First-principles data

Within PBEsol, the (110) surface of PdCd in P4/mmm (6.4 Å film) is found to have a work function of 4.44 eV.
Within r2SCAN, Sn_Se in cadmoselite (cadmium(II) selenide) (substitution level 1/18) is found to have a lattice constant a of 4.369 Å, a lattice constant c of 7.087 Å, a mean distance from the doped site to its 4 nearest neighbours of 2.804 Å and a change in volume per atom of 1.454 %.
The (110) surface of Hf5NbFe4 in P4/mmm (8.8 Å film) was studied in PBEsol, where its density of states within about 0.2 eV of the Fermi level equals 0.962 states/eV per atom.
Te2AsPS in C2/m was studied in LDA (VWN), where its theoretical band gap equals 0.34 eV.
monoclinic SnGe2SiSe8 in No. 3 was studied in PET-OMat-S (machine-learned potential), where its volume equals 30.6 Å³ per atom.
Within rVV10, Se_S^{0} (next to 3 Ga) in monoclinic In2Ga2SSe3 in No. 6 (periodic cell with 32 atoms) is found to have a theoretical gap between filled and empty levels of 0.188 eV.
tetragonal Mg4Sc3Ag in No. 123 was studied in PBEsol, where its density of states within about 0.2 eV of the Fermi level equals 0.931 states/eV per atom, its shear modulus (Hill average) equals 27.44 GPa, its Young's modulus (Hill average) equals 70.50 GPa, its elastic constant C11 equals 73.46 GPa, its elastic constant C12 equals 44.55 GPa and its elastic constant C13 equals 48.80 GPa.
Within mTASK, the (11-20) surface of Be2Zr in P6/mmm (9.5 Å film) is found to have a density of states within about 0.2 eV of the Fermi level of 0.737 states/eV per atom.
Within MACE-MPA-0 (machine-learned potential), orthorhombic PbSbO2Cl in No. 63 is found to have a shear modulus (Hill average) of 21.08 GPa, a Young's modulus (Hill average) of 55.68 GPa, a Poisson's ratio (Hill average) of 0.320, a longitudinal speed of sound in a polycrystal of 3.478 km/s, a transverse speed of sound in a polycrystal of 1.788 km/s and an elastic Debye temperature of 219.8 K.
Within EAM (force field), Fe6Co6NiPt in Amm2 is found to have a bulk modulus of 155 GPa.
Within HSE06, monoclinic HfZr6N7 in No. 12 is found to have a density of states within about 0.4 eV of the Fermi level of 0.266 states/eV per atom.
Within HSE06, tetragonal YZrAs in No. 129 is found to have a density of states within about 0.4 eV of the Fermi level of 0.610 states/eV per atom.
The (100) surface of Mg2Cd3S5 in Imm2 (8.1 Å film) was studied in HSE06, where its surface energy equals 0.48 J/m².
Within HSE06, the (101) surface of Cs2TeI4 in I4/mmm (19.3 Å film) is found to have a theoretical band gap of 2.52 eV.
Hf2WAl3 in R-3m was studied in N12, where its energy of formation equals -0.35 eV per atom.
the monoclinic Mn3Pd7 (100) surface in No. 12 (20.3 Å thick layer) was studied in PBEsol (remark: not the ground state), where its work function equals 4.51 eV.